Calculations on BaSn3Te4 (#221) with PBEsol (remark: doubtful: the cell and its end members may not have kept one structure) yield an energy of mixing from SnTe and BaTe in the Fm-3m structure of 88.17 meV/atom.

With MS-PBEl, we obtain for Ba3SnTe4 (Pm-3m) (remark: doubtful: it includes the strain energy of another functional's geometry) an energy of mixing from SnTe and BaTe in the Fm-3m structure of 73.37 meV/atom.